Calculated properties

crystal, space group, system, method, remark, result
rhombohedral CrInSr₃O₆, R3̄c, -, HSE06, not the ground state, computed maximum gap around the Fermi energy 3.571 eV; computed HOMO-LUMO gap 3.571 eV; maximum local spin moment 2.601 μB
rhombohedral MnPbMg₂O₆, R3, "Bi_Pb, 1-in-4 replacement", r2SCAN, -, computed maximum gap around the Fermi energy 0.542 eV; computed HOMO-LUMO gap 0.224 eV
PtNi3Al4, I4/mmm, "neutral Al-on-Pt antisite, 32-atom cell", PBEsol, -, density of electronic states g(E) within roughly 0.4 eV on either side of the Fermi level 0.386 states/eV per atom
orthorhombic Ag₃PSe₄, Pmn2₁, "Ru_P, 1-in-4 replacement", HSE06, doubtful: it includes the strain energy of another functional's geometry, substitution energy E_sub 1.1 eV